Calculated properties

compound	space group	case	theory	remark	defect formation energy [eV]
CaAu6Ge2	P4/mmm	Va_Au⁰ center (12-fold site), 36-atom supercell, referenced to the pure elements	PBEsol	doubtful	0.42
Sr2AuSb	Fm-3m	Va_Sr⁰ center, 32-atom supercell, referenced to the pure elements	HSE06	doubtful: it includes the strain energy of another functional's geometry	2.98
In5Ga3As3Sb5	Cm	Va_As⁰ center (site 3 of 3), 32-atom supercell, referenced to the pure elements	PBEsol	doubtful	1.96
NbV5Mo2	I4/mmm	neutral V vacancy (next to 8 V), 32-atom cell, from the pure elements	PET-OMAD-S (machine-learned potential)	-	2.81
Mn5B3	Fmmm	Va_B⁰ center (10-fold site), 32-atom supercell, Mn-rich conditions	MACE-MPA-0 (machine-learned potential)	-	1.05
MoPd3	I4/mmm	Mo_Pd⁰ center (site 2 of 2), 36-atom supercell, Mo-rich conditions	mBEEF	doubtful: it includes the strain energy of another functional's geometry	0.50
La5Sn2O12	C2/m	neutral O vacancy (site 1 of 4), 38-atom cell, from the pure elements	r2SCAN	doubtful: it includes the strain energy of another functional's geometry	0.45
In3Ga3P4As2	Pmm2	neutral P-on-As antisite (next to 4 In), 24-atom cell, from the pure elements	PBEsol	-	-0.12
PtGaSi	P4/nmm	neutral Ga-on-Si antisite, 24-atom cell, from the pure elements	MS-B86bl	doubtful: it includes the strain energy of another functional's geometry	-0.14
Ca5In	P4/mmm	In_i⁰ center, 24-atom supercell, Ca-rich conditions	PET-OMAD-S (machine-learned potential)	-	1.21
YSc2AlN4	R-3m	Al_Sc⁰ center, 32-atom supercell, referenced to the pure elements	SCAN	doubtful: it includes the strain energy of another functional's geometry	2.31
Ni2Cu13	P-1	C_i⁰ center, 30-atom supercell, Cu-rich conditions	MS-PBEl	doubtful: it includes the strain energy of another functional's geometry	2.57
La2ZrO5	Cmcm	Va_O⁰ center (next to 3 La and 1 Zr), 32-atom supercell, referenced to the pure elements	SevenNet-0+D3(BJ) (machine-learned potential)	-	6.53
Nb4MoCN4	P3m1	Va_Nb⁰ center (site 4 of 4), 40-atom supercell, referenced to the pure elements	PBEsol	-	3.86
Cd7ZnS2Se6	Pm	Va_Se⁰ center (site 5 of 6), 32-atom supercell, referenced to the pure elements	r2SCAN+SOC	doubtful: it includes the strain energy of another functional's geometry	3.20
La2PtPd5	Pbam	Va_La⁰ center, 32-atom supercell, referenced to the pure elements	PBEsol	-	5.51